{"formula": "Si(111), with one H on each top Si atom, after replacing 7.8 H per nm² by F", "case": "1.15 nm² cell", "xc": "r2SCAN+rVV10", "initial mean Bader charge of surface Si later bonded to 1 added F [e]": 0.67, "mean atoms-in-molecules (AIM) Bader charge after the modification for surface Si having 1 added F in its coordination shell [e]": 0.88, "mean interatomic distance, prior to modification, along the Si–Si back bonds that stay intact, for surface Si binding 1 added F [Å]": 2.346, "mean Si–Si back-bond length after modification, intact back bonds of surface Si bonded to 1 added F [Å]": 2.344}
{"formula": "N dangling bond (backed by three Ga) near the interface of SiO₂ on GaN(11̄00)", "case": "0.8 Å into the GaN from interface 1, total charge 0, reaction: N• + H2 → N-H + H", "xc": "r2SCAN+rVV10", "remark": "one path at one site in one model; the products have a lower arrangement; not checked against measurements", "reverse barrier [eV]": 0.46, "reaction energy ΔE_r (E_FS − E_IS) [eV]": -0.40}
{"formula": "Si₀.₅Ge₀.₅(100) with Si–OH and Ge–H on every dimer, alternating between the two sides of the row", "case": "etch step (*Ge)2(*GeH)Si(OH) + HF(g) → (*Ge)2(*GeH)SiF + H2O(g) (HF replacing OH), Si site, starting coordination 1 O (1.66 Å) + 3 Ge (2.39, 2.39, 2.46 Å), rupture of the 1.66 Å bond, lateral cell area 1.22 nm²", "xc": "HSE06-D3(BJ)//r2SCAN+rVV10 with a CCSD(T) cluster correction", "remark": "not checked against measurements; one random arrangement of the alloy", "binding energy of the reactant to the surface (negative if bound) [eV]": -0.58, "ΔE_rxn with reactants and products at infinite separation [eV]": -0.38, "reaction energy from separated reactants to adsorbed products [eV]": -0.79, "E_des of the gaseous product [eV]": 0.41}
{"formula": "amorphous Al2O3 on amorphous InGaZn4O7", "case": "O atom (bonded to 1 H at 0.96 Å, 2 Zn at 1.96 to 2.09 Å and 1 In at 2.22 Å; bonded to the added H; 2.9 Å into the amorphous InGaZn4O7 from the interface) at Si on Zn's site with added H (charge +3; 2.3 Å into the amorphous InGaZn4O7 from the interface) in a stack", "xc": "HSE06 ΔSCF", "remark": "atoms' shifts narrowly missed their lab check; one small model of the interface; includes a wider rearrangement of the stack", "O 1s chemical shift relative to the same atom in the absence of the defect [eV]": 2.85}
{"formula": "B atom inserted into amorphous TaN", "case": "relaxed from the largest voids, site-averaged", "xc": "r²SCAN", "remark": "a learned potential made the glass", "B Bader charge in the transition state for the lowest-barrier migration hop [e]": 0.52, "B Bader volume in the transition state for the lowest-barrier migration hop [Å3]": 7.6, "atomic magnetic moment of B at the saddle of the minimum-barrier hop [μ_B]": 0.0, "nearest-neighbour distance of B at the saddle point of the lowest-barrier hop [Å]": 1.65}
{"formula": "the reaction MoOBr* → MoO* + Br* on Si-terminated tetragonal MoSi2(112)", "xc": "harmonic transition-state theory on rev-vdW-DF2", "remark": "this method missed its lab check on barriers", "log10(k_1/s⁻¹), forward step, T = 200 °C": 6.3, "log10(k_1/s⁻¹), forward step, T = 300 °C": 7.4, "log10(k_1/s⁻¹), forward step, T = 400 °C": 8.1, "lg(k_rev/s⁻¹) at 300 °C, site-normalised, unit coverages": 9.1}
{"formula": "a Si dangling bond (backed by two Si and one O) near the interface of Al2O3 on Si(001)", "case": "0.6 Å into the Si from interface 1, the upper (001) face of Si against Al2O3, total charge +1, reaction: Si-H + H in a bond of the channel → bare Si + H2", "xc": "r²SCAN", "remark": "one path at one site in one model; an end point may not be fully relaxed; more than one step, with one saddle converged; the path dips below its end; only H's modes are counted; the same calculation in HSE06 missed its lab check", "ZPE correction to the forward barrier (H) [eV]": -0.083, "zero-point energy of the transition state minus that of the reactant state, with deuterium [eV]": -0.059, "zero-point energy correction to the reverse barrier for hydrogen [eV]": -0.021, "zero-point shift of the backward barrier, ²H [eV]": -0.015, "zero-point vibrational energy (ZPVE) correction to the energy of reaction, with H [eV]": -0.063, "zero-point energy correction to the reaction energy, with deuterium [eV]": -0.044}
{"formula": "TiO₂:La,Ta (rutile, 1 La_Ti + 1 Ta_Ti in 8 f.u.)", "case": "lowest-energy configuration found, relaxed to zero stress, space group P1, parent rutile axes with a ≤ b", "xc": "PBEsol on r2SCAN+rVV10 geometries", "remark": "not checked against measurements; the rutile cell is partly reconstructed", "average BEC of Ti along a [e]": 4.87, "site-averaged b-axis Born effective charge of titanium [e]": 4.94, "average Born effective charge of Ti along the c axis [e]": 6.34, "average BEC of La along a [e]": 4.18, "site-averaged b-axis Born effective charge of lanthanum [e]": 4.30, "average Born effective charge of La along the c axis [e]": 5.48}
{"formula": "dissociative attachment process e + SiCl(OSiH₃) → Cl + Si(OSiH₃)⁻ in the gas phase", "xc": "CCSD(T)//ωB97X-D3(BJ)", "remark": "not checked against measurements", "thermochemical threshold E_th(0 K) [eV]": 3.86}
{"formula": "(100)-oriented freestanding β-Ga₂O₃ (C2/m) film 6 cation layers thick", "case": "2×1 slab with H₂O adsorbed on both sides, 2 per 35 Å² on each, indexed to a 12.2 × 3.0 × 5.8 Å cell", "xc": "r2SCAN+rVV10", "remark": "not checked against measurements; sensitive to the arrangement of H", "interlayer relaxation between cation layers 1 and 2 relative to the bulk (numbered from the surface with the higher vacuum level) [%]": 0.1, "interlayer relaxation between cation layers 2 and 3 relative to the bulk (numbered from the surface with the higher vacuum level) [%]": 0.0, "interlayer relaxation between cation layers 3 and 4 relative to the bulk (numbered from the surface with the higher vacuum level) [%]": -0.1, "interlayer relaxation between cation layers 4 and 5 relative to the bulk (numbered from the surface with the higher vacuum level) [%]": -0.6, "interlayer relaxation between cation layers 5 and 6 relative to the bulk (numbered from the surface with the higher vacuum level) [%]": -0.1}
{"formula": "MgF₂ (110)", "case": "top Mg atom (originally bonded to 5 F) carrying 1 DME (DME = 1,2-dimethoxyethane), 1.58 nm² surface cell", "xc": "r2SCAN+rVV10", "Bader net atomic charge (NAC) of Mg [e]": 1.79, "total Bader charge of the ligands [e]": 0.03, "outward relaxation of the Mg atom [Å]": 0.14, "shortest magnesium–surface bond length [Å]": 1.98, "remaining back-bond count of the Mg atom to the surface": 5}
{"formula": "polar Pca2₁ phase of HfO₂ with 6.25 cat.% Fe and compensating vacancies on 1.56% of O sites", "case": "0 GPa, Hf₃₀Fe₂O₆₃ quasirandom supercell, single configuration", "xc": "HSE", "mean static dielectric constant at fixed strain": 21.6, "ε_aa(0) at fixed strain, a being the long axis": 18.5, "ε_b at fixed strain (static)": 22.8, "static k value along the polar c axis at fixed strain": 23.4}